Within PBEsol, the NbO5V (010) surface (Cm) (7.4 Å thick layer) is found to have an ionization energy of 7.0 eV.